Calculated properties

compound  system  functional  remark  vertical level above valence band of monoclinic HfO2 (charge +1 to +2) [eV]  relaxation energy after the vertical transition (charge +1 to +2) [eV]  mass-weighted displacement ΔQ between the charge states (+2/+1) [amu^½ Å]
O vacancy near the interface of the (001) face of monoclinic HfO2 on amorphous SiO2  site with 1 Hf and 1 Si neighbors in amorphous SiO2, 0.6 Å away from interface 1  HSE06  one site in one model; a metastable level; this method missed its lab check  3.60  1.27  3.6